Computed values

PBEsol run on LuScTaNbO8 [P2, no. 3] finished: electron effective mass = 2.62 m_e
PBEsol run on Si2As3PO14 [P1, no. 1] finished: electron effective mass = 0.49 m_e
PBE run on Y2TaNbO8 [P2] finished: electron effective mass = 2.65 m_e
PBE+D3(BJ) run on ordered W0.25Mo0.75S2 [Pm, no. 6] (remark: doubtful) finished: electron effective mass = 0.61 m_e
r2SCAN+rVV10 run on molybdomenite (lead selenite), 2D form, 3 layers (remark: doubtful) finished: electron effective mass = 1.34 m_e
PBE+D3(BJ) run on Hf2ZrTiS8 [P2/m, no. 10], 2D form, 2 layers (remark: doubtful) finished: electron effective mass = 0.53 m_e
r2SCAN+D3(BJ) run on SnSi2GeO8 [P1] finished: electron effective mass = 0.61 m_e
PBE+D3(BJ) run on BiSbSeTe2, 2D form finished: electron effective mass = 0.10 m_e
LDA run on ScInGe2O7 [C2] finished: electron effective mass = 0.36 m_e
r2SCAN run on NaAgCO3 [P63/mmc, no. 194] finished: electron effective mass = 0.47 m_e
PBEsol run on Li4AlGa3O8 [C2, no. 5] finished: electron effective mass = 0.42 m_e
PBE run on ZrSnGeSi3N8 [Pm, no. 6] finished: electron effective mass = 0.38 m_e
r2SCAN run on Ge2BiSbTe5 [Cm, no. 8] (remark: doubtful: the gap is so narrow that the bands may be inverted) finished: electron effective mass = 0.13 m_e
PBEsol run on TiSn2SiO8 [P3m1, no. 156] finished: electron effective mass = 0.72 m_e
vdW-DF-cx run on Ti2Sn3S10 [C2/m, no. 12] finished: electron effective mass = 0.87 m_e
r2SCAN+rVV10 run on Mo2WO9 [Cmmm, no. 65] (remark: doubtful: the gap is so narrow that the bands may be inverted) finished: electron effective mass = 0.23 m_e